Relaxed structures from a DFT study of Co at the coincidence interface of Ir(111) with Al-terminated α-Al2O3(0001)

They can include metastable forms and reference structures, such as a clean host or a free molecule. Learned potentials proposed many of the starting structures, and made any amorphous part.

A periodic cell (Al32CoIr71O48, net moment 3.1 μB), relaxed in r2SCAN with the first 28 atoms held:
152
Lattice="8.1561 4.7089 0 -8.1561 4.7089 0 0 0 22.6307" pbc="T T T"
O 1.307 0.859 19.34
O 2.683 3.057 19.34
O -2.771 3.213 19.34
O 0.092 3.15 19.34
O 5.385 3.213 19.34
O -1.395 5.411 19.34
O 6.761 5.411 19.34
O -3.987 5.504 19.34
O 4.17 5.504 19.34
O 1.307 5.568 19.34
O 2.683 7.766 19.34
O 0.092 7.859 19.34
Al -1.358 2.355 19.855
Al -5.436 4.71 19.855
Al 2.72 4.71 19.855
Al -1.358 7.064 19.855
Ir 1.306 0.819 21.893
Ir 2.718 3.076 21.893
Ir -2.772 3.174 21.893
Ir 0.058 3.17 21.893
Ir 5.384 3.174 21.893
Ir -1.36 5.43 21.893
Ir 6.796 5.43 21.893
Ir -4.02 5.525 21.893
Ir 1.306 5.528 21.893
Ir 4.136 5.525 21.893
Ir 2.718 7.785 21.893
Ir 0.058 7.879 21.893
Ir -1.358 2.354 1.435
Ir -5.437 4.71 1.435
Ir 2.718 4.709 1.436
Ir -1.359 7.064 1.438
Ir 0.001 0.002 1.471
Ir -4.077 2.354 1.474
Ir 1.36 2.355 1.483
Ir 4.078 2.354 1.472
Ir -2.717 4.709 1.487
Ir 0.003 4.708 1.471
Ir 5.437 4.709 1.486
Ir 1.36 7.065 1.486
Ir -2.715 1.574 3.661
Ir 0.002 1.573 3.665
Ir 2.718 1.57 3.665
Ir -6.795 3.925 3.658
Ir -4.081 3.926 3.662
Ir -1.358 3.924 3.658
Ir 1.362 3.923 3.664
Ir 4.079 3.926 3.658
Ir -2.72 6.283 3.66
Ir -0.001 6.275 3.661
Ir 2.722 6.275 3.662
Ir -1.353 8.633 3.66
Ir -1.349 0.789 5.907
Ir 1.361 0.792 5.906
Ir -5.436 3.139 5.903
Ir -2.718 3.142 5.904
Ir 0.007 3.139 5.905
Ir 2.716 3.136 5.906
Ir 5.439 3.141 5.904
Ir -4.084 5.501 5.907
Ir -1.358 5.494 5.903
Ir 1.36 5.486 5.908
Ir 4.081 5.495 5.904
Ir 0.002 7.849 5.904
Ir 0.018 0.021 8.117
Ir -4.076 2.358 8.122
Ir -1.336 2.357 8.082
Co 1.362 2.356 8.083
Ir 4.058 2.358 8.117
Ir -5.446 4.728 8.083
Ir -2.717 4.711 8.087
Ir 0.013 4.689 8.118
Ir 2.711 4.692 8.082
Ir 5.441 4.711 8.088
Ir -1.356 7.063 8.09
Ir 1.362 7.064 8.087
Ir 0.018 1.623 10.251
Ir 2.666 1.558 10.25
Ir -6.743 3.908 10.287
Ir -1.399 3.888 10.285
Ir 1.399 3.886 10.252
Ir 6.735 3.893 10.297
Ir -4.072 3.988 10.295
Ir 4.07 3.979 10.288
Ir -2.658 6.241 10.299
Ir 5.492 6.245 10.294
Ir 0.006 6.35 10.299
Ir 2.663 6.251 10.292
Al 0.007 0.022 12.326
Al 4.058 2.35 12.326
Al -4.077 2.355 12.329
Al 0.016 4.694 12.326
O -1.446 3.916 12.838
O 6.712 3.917 12.82
O -4.044 4.012 12.831
O 4.115 4.006 12.836
O -2.668 6.208 12.82
O 5.497 6.207 12.832
O 2.628 6.265 12.833
O 0.037 6.358 12.82
O 1.412 8.562 12.837
O 2.623 1.564 12.868
O 0.044 1.658 12.869
O 1.414 3.844 12.868
Al -1.356 2.357 13.75
Al -5.439 4.71 13.749
Al 2.72 4.707 13.75
Al -1.358 7.064 13.731
Al 1.36 2.355 14.026
Al -2.718 4.71 14.002
Al 5.439 4.709 14.002
Al 1.36 7.064 14.002
O -1.369 0.892 14.993
O -2.623 3.092 14.988
O -0.094 3.081 15.007
O -5.442 3.246 14.988
O 2.716 3.252 15.006
O -6.697 5.441 15.006
O -4.164 5.432 14.993
O 3.99 5.436 14.988
O 1.457 5.45 14.993
O -1.364 5.605 14.982
O -2.619 7.798 14.982
O -0.092 7.789 14.982
Al -4.077 2.355 15.846
Al 0.001 4.713 15.847
Al 8.155 4.708 15.847
Al -4.074 7.063 15.847
Al -1.357 2.357 16.334
Al -5.438 4.71 16.334
Al 2.721 4.708 16.334
Al -1.358 7.064 16.325
O 0.006 1.46 17.19
O 2.812 1.63 17.19
O -4.072 3.816 17.187
O 4.089 3.817 17.188
O -1.27 3.987 17.189
O 1.263 3.975 17.19
O 6.889 3.983 17.184
O 0.006 6.171 17.185
O -2.814 6.329 17.184
O 2.812 6.339 17.187
O 5.341 6.329 17.187
O 1.262 8.679 17.188
Al 1.36 2.355 18.171
Al -2.718 4.71 18.171
Al 5.439 4.71 18.171
Al 1.36 7.063 18.171
Al 0.001 0.001 18.434
Al -4.077 2.355 18.434
Al 4.079 2.355 18.434
Al 0.001 4.71 18.434

A periodic cell (Al32CoIr71O48, net moment 3.1 μB), relaxed in r2SCAN with the first 28 atoms held:
152
Lattice="8.1561 4.7089 0 -8.1561 4.7089 0 0 0 22.6307" pbc="T T T"
O 1.307 0.859 19.34
O 2.683 3.057 19.34
O -2.771 3.213 19.34
O 0.092 3.15 19.34
O 5.385 3.213 19.34
O -1.395 5.411 19.34
O 6.761 5.411 19.34
O -3.987 5.504 19.34
O 4.17 5.504 19.34
O 1.307 5.568 19.34
O 2.683 7.766 19.34
O 0.092 7.859 19.34
Al -1.358 2.355 19.855
Al -5.436 4.71 19.855
Al 2.72 4.71 19.855
Al -1.358 7.064 19.855
Ir 1.306 0.819 21.893
Ir 2.718 3.076 21.893
Ir -2.772 3.174 21.893
Ir 0.058 3.17 21.893
Ir 5.384 3.174 21.893
Ir -1.36 5.43 21.893
Ir 6.796 5.43 21.893
Ir -4.02 5.525 21.893
Ir 1.306 5.528 21.893
Ir 4.136 5.525 21.893
Ir 2.718 7.785 21.893
Ir 0.058 7.879 21.893
Ir -1.359 2.354 1.446
Ir -5.435 4.708 1.45
Ir 2.717 4.708 1.449
Ir -1.359 7.065 1.45
Ir 0.001 0.002 1.471
Ir -4.075 2.354 1.471
Ir 1.358 2.354 1.475
Ir 4.079 2.355 1.473
Ir -2.716 4.709 1.474
Ir -0.001 4.708 1.472
Ir 5.438 4.711 1.474
Ir 1.36 7.064 1.477
Ir -2.715 1.571 3.664
Ir -0.001 1.572 3.665
Ir 2.719 1.572 3.661
Ir -6.8 3.926 3.66
Ir -4.078 3.926 3.658
Ir -1.357 3.922 3.665
Ir 1.362 3.925 3.658
Ir 4.083 3.926 3.661
Ir -2.719 6.276 3.661
Ir 0.002 6.276 3.661
Ir 2.724 6.282 3.66
Ir -1.358 8.632 3.658
Ir -1.357 0.79 5.904
Ir 1.353 0.79 5.907
Ir -5.436 3.14 5.904
Ir -2.712 3.138 5.904
Ir -0.004 3.138 5.905
Ir 2.721 3.141 5.904
Ir -4.078 5.495 5.904
Ir -1.356 5.485 5.907
Ir 1.363 5.495 5.904
Ir 4.087 5.501 5.908
Ir -2.716 7.848 5.904
Ir 0.001 7.849 5.904
Ir -0.011 0.021 8.117
Ir -4.051 2.36 8.116
Co -1.356 2.356 8.082
Ir 1.342 2.356 8.08
Ir -5.436 4.711 8.091
Ir -2.706 4.692 8.08
Ir -0.006 4.689 8.117
Ir 2.723 4.711 8.092
Ir 5.452 4.727 8.079
Ir -4.074 7.064 8.122
Ir -1.357 7.063 8.091
Ir 1.361 7.066 8.087
Ir -2.666 1.558 10.247
Ir -0.011 1.621 10.248
Ir -1.395 3.886 10.247
Ir 2.663 1.538 10.293
Ir -6.734 3.89 10.299
Ir 1.401 3.886 10.29
Ir 6.744 3.911 10.288
Ir -4.061 3.978 10.289
Ir 4.081 3.99 10.295
Ir -2.661 6.247 10.296
Ir 2.66 6.244 10.297
Ir 0.002 6.35 10.299
Al -0.003 0.025 12.327
Al -4.053 2.346 12.327
Al 4.079 2.355 12.33
Al -0.018 4.694 12.326
O 2.626 1.559 12.833
O 1.412 3.853 12.834
O 6.711 3.917 12.835
O -4.04 4.004 12.836
O 4.117 4.011 12.832
O -2.661 6.203 12.831
O 2.635 6.271 12.823
O 0.036 6.357 12.822
O 1.411 8.565 12.822
O 0.035 1.66 12.873
O -1.452 3.909 12.873
O 5.499 6.205 12.875
Al -5.436 4.707 13.739
Al 2.718 4.711 13.739
Al -1.356 7.065 13.739
Al -1.358 2.355 13.771
Al 1.357 2.356 14.013
Al -2.716 4.705 14.013
Al 5.442 4.713 14.013
Al 1.361 7.064 13.995
O -1.366 0.891 15.011
O -2.621 3.094 15.011
O -0.086 3.08 15.011
O -5.443 3.247 14.984
O 2.714 3.248 14.987
O -6.694 5.442 14.993
O -4.167 5.435 14.987
O 1.456 5.447 14.983
O 3.983 5.433 14.993
O -1.363 5.608 14.993
O -2.621 7.8 14.987
O -0.087 7.79 14.983
Al -4.079 2.354 15.849
Al 4.079 2.355 15.846
Al -8.153 4.708 15.849
Al 0.002 4.712 15.848
Al -1.358 2.355 16.344
Al -5.437 4.71 16.33
Al 2.721 4.71 16.329
Al -1.358 7.063 16.33
O 0.009 1.461 17.193
O 2.811 1.631 17.186
O -4.074 3.817 17.188
O 4.086 3.816 17.186
O -1.267 3.987 17.193
O 1.266 3.976 17.188
O 6.89 3.981 17.188
O 0.009 6.171 17.186
O -2.815 6.328 17.186
O 2.81 6.34 17.186
O 5.339 6.327 17.193
O 1.263 8.681 17.186
Al 1.361 2.356 18.172
Al -2.718 4.71 18.172
Al 5.439 4.709 18.172
Al 1.361 7.064 18.171
Al 0.002 0.001 18.435
Al -4.077 2.355 18.435
Al 4.079 2.355 18.433
Al 0.001 4.71 18.434

A periodic cell (Al32CoIr71O48, net moment 2 μB), relaxed in r2SCAN with the first 28 atoms held:
152
Lattice="8.1561 4.7089 0 -8.1561 4.7089 0 0 0 22.6307" pbc="T T T"
O 1.307 0.859 19.34
O 2.683 3.057 19.34
O -2.771 3.213 19.34
O 0.092 3.15 19.34
O 5.385 3.213 19.34
O -1.395 5.411 19.34
O 6.761 5.411 19.34
O -3.987 5.504 19.34
O 4.17 5.504 19.34
O 1.307 5.568 19.34
O 2.683 7.766 19.34
O 0.092 7.859 19.34
Al -1.358 2.355 19.855
Al -5.436 4.71 19.855
Al 2.72 4.71 19.855
Al -1.358 7.064 19.855
Ir 1.306 0.819 21.893
Ir 2.718 3.076 21.893
Ir -2.772 3.174 21.893
Ir 0.058 3.17 21.893
Ir 5.384 3.174 21.893
Ir -1.36 5.43 21.893
Ir 6.796 5.43 21.893
Ir -4.02 5.525 21.893
Ir 1.306 5.528 21.893
Ir 4.136 5.525 21.893
Ir 2.718 7.785 21.893
Ir 0.058 7.879 21.893
Ir -1.358 2.355 1.442
Ir -5.437 4.711 1.441
Ir 2.72 4.712 1.444
Ir -1.358 7.064 1.441
Ir -4.078 2.355 1.476
Ir 1.362 2.354 1.48
Ir 4.078 2.354 1.476
Ir -2.715 4.709 1.484
Ir 0 4.709 1.476
Ir 5.439 4.71 1.48
Ir 8.155 4.708 1.48
Ir 1.361 7.064 1.481
Ir -2.717 1.572 3.663
Ir 0.002 1.572 3.665
Ir 2.721 1.57 3.669
Ir -6.794 3.926 3.664
Ir -4.078 3.927 3.663
Ir -1.354 3.923 3.671
Ir 1.362 3.925 3.663
Ir 4.079 3.926 3.663
Ir 6.796 3.923 3.671
Ir -2.717 6.28 3.663
Ir 0.002 6.279 3.664
Ir 2.721 6.283 3.671
Ir -1.354 0.791 5.91
Ir 1.362 0.787 5.909
Ir -5.433 3.136 5.899
Ir -2.719 3.141 5.913
Ir 0 3.145 5.9
Ir 2.722 3.141 5.91
Ir 5.446 3.145 5.895
Ir -4.075 5.497 5.91
Ir -1.357 5.498 5.912
Ir 1.36 5.493 5.913
Ir 4.083 5.494 5.912
Ir 0.008 7.85 5.911
Ir 0.011 0.006 8.136
Ir 1.381 2.347 8.108
Ir -4.079 2.359 8.133
Ir -1.35 2.361 8.1
Ir 4.076 2.354 8.132
Ir -5.433 4.73 8.108
Ir -2.721 4.713 8.101
Ir 0.003 4.706 8.134
Ir 2.721 4.705 8.105
Ir 5.445 4.706 8.091
Ir -1.359 7.071 8.094
Ir 1.37 7.068 8.097
Ir -2.667 1.54 10.316
Co 2.66 1.539 10.275
Ir 0.012 1.624 10.298
Ir -6.747 3.905 10.297
Ir -1.412 3.896 10.303
Ir 1.424 3.874 10.31
Ir 6.745 3.897 10.302
Ir -4.086 4.005 10.307
Ir 4.072 3.969 10.306
Ir -2.688 6.249 10.306
Ir 0.003 6.339 10.315
Ir 2.666 6.252 10.304
Al 0 0.001 12.329
Al 4.062 2.349 12.32
Al -0.006 4.71 12.331
Al 4.074 7.064 12.331
O 2.623 1.562 12.839
O 0.034 1.659 12.827
O -1.455 3.914 12.839
O 1.418 3.852 12.818
O 6.706 3.917 12.844
O -4.045 4.015 12.822
O 4.113 4.007 12.833
O -2.669 6.208 12.834
O 5.492 6.206 12.834
O 2.624 6.268 12.838
O 0.034 6.367 12.832
O 1.416 8.56 12.832
Al -1.358 2.355 13.745
Al -5.439 4.719 13.738
Al 2.718 4.708 13.742
Al -1.363 7.065 13.745
Al 1.367 2.35 13.998
Al -2.721 4.711 14.006
Al 5.436 4.708 14.007
Al 1.359 7.066 14.007
O -1.365 0.895 14.989
O -2.623 3.091 14.986
O -0.088 3.081 14.983
O -5.441 3.249 14.985
O 2.712 3.252 14.989
O -6.702 5.444 14.989
O -4.168 5.433 14.991
O 1.454 5.444 14.984
O 3.987 5.436 14.987
O -1.365 5.603 14.987
O -2.623 7.799 14.99
O -0.091 7.789 14.989
Al 0 0 15.848
Al -4.079 2.356 15.847
Al 4.077 2.354 15.847
Al 0 4.708 15.846
Al -1.359 2.354 16.332
Al -5.437 4.709 16.329
Al 2.719 4.708 16.331
Al -1.359 7.064 16.333
O 0.007 1.462 17.185
O 2.81 1.63 17.184
O -4.072 3.815 17.185
O 4.085 3.816 17.185
O -1.268 3.984 17.184
O 1.262 3.974 17.184
O 6.888 3.985 17.185
O 0.007 6.17 17.185
O -2.815 6.327 17.186
O 2.81 6.339 17.184
O 5.34 6.328 17.185
O 1.263 8.682 17.185
Al 1.36 2.355 18.172
Al -2.718 4.71 18.173
Al 5.438 4.709 18.173
Al 1.36 7.064 18.172
Al 0.001 0.001 18.435
Al -4.077 2.355 18.435
Al 4.079 2.355 18.435
Al 0.001 4.71 18.434

A periodic cell (Al32CoIr71O48, net moment 3 μB), relaxed in r2SCAN with the first 28 atoms held:
152
Lattice="8.1561 4.7089 0 -8.1561 4.7089 0 0 0 22.6307" pbc="T T T"
O 1.307 0.859 19.34
O 2.683 3.057 19.34
O -2.771 3.213 19.34
O 0.092 3.15 19.34
O 5.385 3.213 19.34
O -1.395 5.411 19.34
O 6.761 5.411 19.34
O -3.987 5.504 19.34
O 4.17 5.504 19.34
O 1.307 5.568 19.34
O 2.683 7.766 19.34
O 0.092 7.859 19.34
Al -1.358 2.355 19.855
Al -5.436 4.71 19.855
Al 2.72 4.71 19.855
Al -1.358 7.064 19.855
Ir 1.306 0.819 21.893
Ir 2.718 3.076 21.893
Ir -2.772 3.174 21.893
Ir 0.058 3.17 21.893
Ir 5.384 3.174 21.893
Ir -1.36 5.43 21.893
Ir 6.796 5.43 21.893
Ir -4.02 5.525 21.893
Ir 1.306 5.528 21.893
Ir 4.136 5.525 21.893
Ir 2.718 7.785 21.893
Ir 0.058 7.879 21.893
Ir -1.358 2.354 1.436
Ir -5.438 4.708 1.436
Ir 2.719 4.709 1.439
Ir -1.359 7.064 1.436
Ir 0.001 0 1.478
Ir -4.075 2.354 1.483
Ir 1.358 2.355 1.475
Ir 4.078 2.354 1.483
Ir -2.718 4.71 1.478
Ir 0.001 4.711 1.484
Ir 5.439 4.709 1.475
Ir 1.36 7.065 1.475
Ir -2.716 1.57 3.66
Ir 0 1.569 3.664
Ir -6.796 3.926 3.663
Ir -4.08 3.929 3.662
Ir -1.36 3.919 3.662
Ir 1.363 3.92 3.662
Ir 4.082 3.93 3.662
Ir -5.436 6.278 3.66
Ir -2.712 6.28 3.662
Ir 0.001 6.28 3.661
Ir 2.715 6.279 3.662
Ir -1.356 8.633 3.663
Ir -1.351 0.782 5.904
Ir 1.355 0.783 5.905
Ir -5.444 3.145 5.907
Ir -2.717 3.14 5.906
Ir 0.001 3.131 5.908
Ir 2.721 3.139 5.905
Ir 5.448 3.145 5.908
Ir -4.077 5.497 5.906
Ir -1.357 5.493 5.905
Ir 1.36 5.495 5.906
Ir 4.08 5.497 5.905
Ir 0.002 7.857 5.905
Co 0.003 0.002 8.148
Ir -1.345 2.334 8.088
Ir 1.35 2.334 8.085
Ir -4.077 2.357 8.12
Ir 4.082 2.357 8.121
Ir -5.46 4.711 8.088
Ir -2.716 4.709 8.084
Ir 0.003 4.709 8.12
Ir 2.72 4.712 8.086
Ir 5.465 4.711 8.085
Ir -1.344 7.086 8.088
Ir 1.349 7.086 8.086
Ir -2.649 1.53 10.29
Ir 2.65 1.532 10.29
Ir 0.003 1.645 10.279
Ir -6.731 3.887 10.28
Ir -1.417 3.893 10.292
Ir 1.418 3.891 10.293
Ir 6.733 3.888 10.278
Ir -4.074 3.99 10.293
Ir 4.082 3.991 10.293
Ir -2.662 6.245 10.293
Ir 2.661 6.247 10.292
Ir 0.004 6.358 10.291
Al 0.001 0.001 12.32
Al -4.077 2.356 12.327
Al 4.08 2.355 12.327
Al 0.001 4.708 12.327
O 0.038 1.649 12.843
O 2.629 1.56 12.837
O -1.449 3.913 12.838
O 1.415 3.85 12.839
O 6.711 3.917 12.843
O -4.042 4.01 12.838
O 4.116 4.009 12.838
O -2.662 6.206 12.838
O 5.493 6.206 12.836
O 2.628 6.269 12.838
O 0.037 6.363 12.836
O 1.41 8.562 12.842
Al -1.357 2.354 13.746
Al -5.438 4.709 13.745
Al 2.72 4.71 13.745
Al -1.358 7.066 13.745
Al 1.359 2.354 14.008
Al -2.718 4.71 14.008
Al 5.44 4.709 14.008
Al 1.36 7.066 14.007
O -1.366 0.895 14.994
O -2.621 3.091 14.991
O -0.09 3.08 14.992
O -5.442 3.249 14.991
O 2.714 3.248 14.991
O -6.697 5.446 14.994
O -4.168 5.435 14.991
O 1.457 5.446 14.991
O 3.988 5.435 14.991
O -1.364 5.603 14.991
O -2.62 7.8 14.992
O -0.09 7.788 14.994
Al 0.001 0.001 15.847
Al -4.077 2.355 15.847
Al 4.079 2.355 15.847
Al 0.001 4.71 15.847
Al -1.358 2.355 16.333
Al -5.436 4.71 16.332
Al 2.72 4.71 16.332
Al -1.358 7.064 16.332
O 0.007 1.462 17.187
O 2.811 1.63 17.187
O -4.07 3.816 17.187
O 4.086 3.816 17.187
O -1.267 3.985 17.187
O 1.263 3.974 17.187
O 6.889 3.985 17.187
O 0.007 6.17 17.187
O -2.815 6.328 17.187
O 2.811 6.339 17.187
O 5.341 6.328 17.187
O 1.263 8.683 17.187
Al 1.36 2.355 18.172
Al -2.718 4.71 18.172
Al 5.439 4.709 18.172
Al 1.361 7.064 18.172
Al 0.001 0.001 18.434
Al -4.077 2.355 18.434
Al 4.079 2.355 18.434
Al 0.001 4.709 18.434

A periodic cell (Al32CoIr72O48, net moment 1.7 μB), relaxed in r2SCAN with the first 28 atoms held:
153
Lattice="8.1561 4.7089 0 -8.1561 4.7089 0 0 0 22.6307" pbc="T T T"
O 1.307 0.859 19.34
O 2.683 3.057 19.34
O -2.771 3.213 19.34
O 0.092 3.15 19.34
O 5.385 3.213 19.34
O -1.395 5.411 19.34
O 6.761 5.411 19.34
O -3.987 5.504 19.34
O 4.17 5.504 19.34
O 1.307 5.568 19.34
O 2.683 7.766 19.34
O 0.092 7.859 19.34
Al -1.358 2.355 19.855
Al -5.436 4.71 19.855
Al 2.72 4.71 19.855
Al -1.358 7.064 19.855
Ir 1.306 0.819 21.893
Ir 2.718 3.076 21.893
Ir -2.772 3.174 21.893
Ir 0.058 3.17 21.893
Ir 5.384 3.174 21.893
Ir -1.36 5.43 21.893
Ir 6.796 5.43 21.893
Ir -4.02 5.525 21.893
Ir 1.306 5.528 21.893
Ir 4.136 5.525 21.893
Ir 2.718 7.785 21.893
Ir 0.058 7.879 21.893
Ir -4.077 2.354 1.447
Ir -1.359 2.354 1.417
Ir -5.436 4.708 1.417
Ir 2.719 4.71 1.417
Ir -1.359 7.063 1.414
Ir 1.36 2.355 1.455
Ir 4.079 2.354 1.45
Ir -8.155 4.709 1.451
Ir -2.719 4.71 1.452
Ir 0.001 4.709 1.451
Ir 5.44 4.71 1.452
Ir 1.36 7.062 1.452
Ir -2.717 1.572 3.615
Ir 0.001 1.57 3.617
Ir -6.795 3.926 3.614
Ir -4.079 3.924 3.615
Ir -1.356 3.924 3.615
Ir 1.361 3.925 3.616
Ir 4.078 3.924 3.615
Ir -5.435 6.279 3.617
Ir -2.719 6.282 3.613
Ir 0 6.276 3.614
Ir 2.722 6.277 3.615
Ir -1.354 8.633 3.614
Ir -1.357 0.783 5.838
Ir -2.729 3.142 5.828
Ir -0.008 3.147 5.827
Ir 2.733 3.145 5.826
Ir -6.796 5.481 5.827
Ir -4.074 5.495 5.838
Ir -1.363 5.5 5.827
Ir 1.36 5.496 5.839
Ir 4.089 5.505 5.827
Ir 0.001 7.84 5.827
Ir 2.726 7.836 5.827
Ir -2.708 7.852 5.827
Ir -1.363 2.36 7.994
Ir 1.362 2.356 7.962
Ir -5.436 4.701 7.994
Ir -2.711 4.704 8.011
Ir -0.014 4.72 8.023
Ir 2.73 4.713 7.995
Ir 5.433 4.708 8.011
Ir -4.059 7.073 8.024
Ir -1.357 7.064 8.02
Ir 1.364 7.071 8.011
Ir 0.003 9.399 8.023
Ir -4.076 2.355 8.067
Ir -0.048 1.528 10.114
Ir 1.35 3.99 10.115
Ir -5.375 6.255 10.114
Ir -2.695 1.566 10.224
Ir -6.767 3.91 10.211
Ir -4.085 3.946 10.226
Ir -1.384 3.907 10.21
Ir 4.078 3.954 10.211
Ir -2.684 6.266 10.22
Ir -0.005 6.314 10.219
Ir 2.706 6.261 10.225
Ir -1.386 8.612 10.218
Co 1.36 2.355 11.834
Al -0.015 0.02 12.335
Al 0.025 4.713 12.335
Al -4.086 7.041 12.335
Al -4.077 2.355 12.352
O -1.413 3.908 12.896
O 6.707 3.924 12.871
O -4.052 4.011 12.883
O 4.092 3.98 12.897
O -2.671 6.201 12.87
O 5.501 6.214 12.883
O 2.632 6.257 12.883
O 0.045 6.358 12.871
O 1.402 8.595 12.896
O 0.104 1.601 13.11
O 2.642 1.644 13.109
O 1.336 3.821 13.11
Al -1.372 2.364 13.822
Al -5.438 4.693 13.821
Al 2.735 4.717 13.822
Al -1.358 7.064 13.758
Al -2.714 4.711 14.03
Al 5.438 4.706 14.031
Al 1.357 7.066 14.03
Al 1.361 2.355 14.382
O -2.626 3.1 15.033
O -5.447 3.24 15.033
O 3.998 5.435 15.033
O -1.366 5.608 15.022
O -2.616 7.798 15.023
O -0.094 7.786 15.022
O -1.382 0.893 15.053
O -0.122 3.084 15.14
O 2.733 3.275 15.14
O -6.686 5.416 15.14
O -4.159 5.42 15.053
O 1.466 5.461 15.053
Al -4.077 2.355 15.868
Al -0.004 4.744 15.893
Al -4.045 7.052 15.893
Al -0.025 9.397 15.893
Al -1.358 7.064 16.343
Al -1.368 2.362 16.392
Al -5.437 4.698 16.392
Al 2.73 4.715 16.392
O 0.001 1.458 17.23
O 2.817 1.627 17.23
O -4.069 3.812 17.216
O 4.101 3.821 17.23
O -1.279 3.996 17.23
O 1.263 3.981 17.23
O 6.889 3.978 17.21
O 0.002 6.174 17.21
O -2.809 6.331 17.21
O 2.814 6.343 17.216
O 5.336 6.329 17.216
O 1.26 8.667 17.23
Al 1.361 2.355 18.19
Al -2.719 4.712 18.184
Al 5.441 4.709 18.184
Al 1.359 7.062 18.184
Al -4.077 2.355 18.446
Al 4.08 2.358 18.451
Al -8.153 4.708 18.451
Al -0.002 4.709 18.451

A periodic cell (Al32CoIr72O48, net moment 1.9 μB), relaxed in r2SCAN with the first 28 atoms held:
153
Lattice="8.1561 4.7089 0 -8.1561 4.7089 0 0 0 22.6307" pbc="T T T"
O 1.307 0.859 19.34
O 2.683 3.057 19.34
O -2.771 3.213 19.34
O 0.092 3.15 19.34
O 5.385 3.213 19.34
O -1.395 5.411 19.34
O 6.761 5.411 19.34
O -3.987 5.504 19.34
O 4.17 5.504 19.34
O 1.307 5.568 19.34
O 2.683 7.766 19.34
O 0.092 7.859 19.34
Al -1.358 2.355 19.855
Al -5.436 4.71 19.855
Al 2.72 4.71 19.855
Al -1.358 7.064 19.855
Ir 1.306 0.819 21.893
Ir 2.718 3.076 21.893
Ir -2.772 3.174 21.893
Ir 0.058 3.17 21.893
Ir 5.384 3.174 21.893
Ir -1.36 5.43 21.893
Ir 6.796 5.43 21.893
Ir -4.02 5.525 21.893
Ir 1.306 5.528 21.893
Ir 4.136 5.525 21.893
Ir 2.718 7.785 21.893
Ir 0.058 7.879 21.893
Ir 0.001 0 1.449
Ir -4.076 2.355 1.449
Ir -1.358 2.355 1.416
Ir 4.08 2.355 1.446
Ir -5.437 4.71 1.413
Ir 0.002 4.709 1.449
Ir 2.721 4.71 1.412
Ir -1.358 7.062 1.413
Ir 1.361 2.355 1.454
Ir -2.718 4.71 1.454
Ir 5.438 4.709 1.454
Ir 1.36 7.064 1.45
Ir -2.717 1.572 3.614
Ir 0.001 1.571 3.615
Ir 2.722 1.572 3.612
Ir -6.798 3.927 3.61
Ir -4.077 3.924 3.613
Ir -1.355 3.925 3.614
Ir 1.361 3.927 3.612
Ir 4.08 3.924 3.612
Ir -2.718 6.28 3.612
Ir 0.003 6.277 3.611
Ir 2.724 6.282 3.611
Ir -1.355 8.633 3.613
Ir -5.443 3.143 5.824
Ir -2.727 3.146 5.823
Ir 0.013 3.149 5.822
Ir 2.736 3.143 5.824
Ir -6.793 5.493 5.834
Ir -4.083 5.506 5.824
Ir -1.354 5.498 5.833
Ir 1.369 5.502 5.824
Ir 4.079 5.497 5.834
Ir 6.801 5.483 5.823
Ir -2.721 7.838 5.825
Ir 0.005 7.842 5.824
Ir -4.094 2.367 8.016
Ir -1.355 2.357 7.963
Ir 1.371 2.363 7.985
Ir -5.427 4.709 8.008
Ir -2.725 4.715 7.984
Ir 0.021 4.722 8.017
Ir 2.718 4.706 8.008
Ir 5.442 4.701 7.985
Ir -1.357 7.072 8.008
Ir 1.363 7.065 8.017
Ir 0.004 9.398 8.016
Ir 4.081 2.356 8.064
Ir 0.074 1.515 10.099
Ir -1.346 4.013 10.098
Ir 5.358 6.249 10.097
Ir 2.702 1.576 10.222
Ir 1.378 3.904 10.206
Ir 4.094 3.94 10.222
Ir 6.771 3.922 10.205
Ir -4.065 3.952 10.206
Ir -2.71 6.261 10.222
Ir 0.014 6.315 10.221
Ir 2.686 6.271 10.218
Ir 1.387 8.606 10.219
Co -1.356 2.354 11.774
Al 0.015 0.026 12.339
Al -0.026 4.708 12.339
Al 4.095 7.04 12.339
Al 4.08 2.355 12.358
O 2.621 1.569 12.887
O 1.377 3.843 12.901
O -4.013 3.979 12.9
O 4.129 4.011 12.886
O 6.721 3.952 12.9
O -2.666 6.194 12.886
O 2.638 6.267 12.863
O 0.032 6.357 12.862
O 1.413 8.568 12.863
O -2.657 1.572 13.076
O -0.029 1.621 13.077
O -1.386 3.872 13.076
Al -5.429 4.703 13.761
Al 2.711 4.707 13.761
Al -1.355 7.073 13.761
Al 1.361 7.064 14.019
Al -1.358 2.355 14.108
Al 1.371 2.362 14.086
Al -2.728 4.715 14.085
Al 5.44 4.698 14.086
O -5.445 3.248 15.02
O 2.718 3.253 15.031
O -6.691 5.44 15.043
O -4.173 5.436 15.031
O 1.459 5.449 15.02
O 3.981 5.431 15.043
O -1.362 5.612 15.042
O -2.618 7.794 15.031
O -0.087 7.787 15.019
O -1.397 0.875 15.164
O -2.62 3.129 15.164
O -0.056 3.062 15.164
Al 4.08 2.355 15.874
Al 0.011 4.73 15.889
Al 4.057 7.062 15.889
Al 0.015 9.4 15.889
Al -1.359 7.062 16.35
Al -5.437 4.712 16.35
Al 2.723 4.71 16.35
Al -1.358 2.355 16.517
O 2.811 1.633 17.208
O -4.087 3.82 17.226
O 4.088 3.815 17.208
O 1.275 3.986 17.226
O 0.01 6.174 17.208
O -2.817 6.327 17.208
O 2.807 6.34 17.208
O -1.262 8.677 17.226
O 1.265 8.679 17.208
O 0.021 1.453 17.255
O -1.266 4.001 17.255
O 5.327 6.321 17.255
Al 1.37 2.359 18.187
Al -2.726 4.716 18.187
Al 5.437 4.699 18.187
Al 1.361 7.064 18.175
Al 4.079 2.355 18.44
Al 0.005 4.714 18.454
Al 4.074 7.065 18.454
Al 0.004 9.414 18.454
